1. La2PdAu3Ge4 (P-4m2), Al substituting for Ge (site 2 of 3), 1 in 16: DFT (PBEsol) substitution energy -0.55 eV
2. β-PbO2 (P42/mnm), Sn substituting for Pb, 1 in 8: MS2 (remark: doubtful: it includes the strain energy of another functional's geometry) substitution energy -2.72 eV
3. monoclinic ordered Ge₀.₂Si₀.₈O₂ (Cm, monoclinic), S-for-O substitution (site 3 of 7), substituted fraction x = 1/20: hybrid DFT (HSE06) substitution energy 3.41 eV
4. L12 CrPt₃, Au-for-Pt substitution, substituted fraction x = 1/24: DFT (r2SCAN) substitution energy 0.57 eV